Simulation summary

With DFT-r2SCAN, we obtain for the (10-14) surface of ScIn(BO3)2 (R-3) (ending in 2 O over ScInB2O2) a surface energy per unit area of 0.9 J/m^2.

Calculations on the (001) orthorhombic TiNiP surface (Pnma) (Ni termination above P) with DFT-r2SCAN yield a surface energy per unit area of 2.3 J/m^2.

With DFT-r2SCAN, we obtain for the (100) surface of Ti4GeSi3 (P21/m) (ending in 2 Ti over GeSi) a surface energy per unit area of 1.8 J/m^2.

Calculations on the (101) tetragonal SrAgSeF surface (P4/nmm) (Se termination above AgF) with DFT-r2SCAN yield a surface energy per unit area of 0.7 J/m^2.

Calculations on the (10-1) surface of HgSn3SbP (P21/m) (ending in Hg over Sn and SnSb) with r²SCAN+rVV10 yield a surface energy per unit area of 0.5 J/m^2.

With DFT-r2SCAN, we obtain for the (101) tetragonal CoIr surface (I41/amd) (Co termination above Ir) a surface energy per unit area of 2.5 J/m^2.

With DFT-r2SCAN, we obtain for the (100) orthorhombic NbVO5 surface (Pnma) (O termination above V) a surface energy per unit area of 0.5 J/m^2.

With r²SCAN+rVV10, we obtain for the (110) surface of Cd4Te3S (Pmn21) (ending in Te over Cd and Te) a surface energy per unit area of 0.4 J/m^2.

Calculations on the (10-10) hexagonal Y10Ge3Sb3 surface (P-62m) (GeSb termination above 2 Y) with DFT-r2SCAN yield a surface energy per unit area of 1.1 J/m^2.

Calculations on a (112) slab of paramelaconite (Cu4O3) (a half layer of Cu2O2 termination above Cu2O) with DFT-r2SCAN yield a surface energy per unit area of 1.1 J/m^2.

Calculations on the (110) tetragonal Sr2SiO3Cl2 surface (I4/m) (a half layer of Cl termination above 2 O) with DFT-r2SCAN yield a surface energy per unit area of 0.6 J/m^2.

With DFT-r2SCAN, we obtain for a (101) slab of vysotskite (palladium monosulfide) (Pd termination above 2 S) a surface energy per unit area of 0.9 J/m^2.